compound, symmetry, method, result
monoclinic Zn3AsAt3, Pm, r²SCAN+rVV10, ΔH_f -0.4 eV per atom
monoclinic RhSbTe4, P2/m, r²SCAN+rVV10, reflectivity for light of wavelength 450 nm 65 %; reflectivity for light of wavelength 550 nm 64 %; reflectivity for light of wavelength 633 nm 62 %; reflectivity for light of wavelength 650 nm 62 %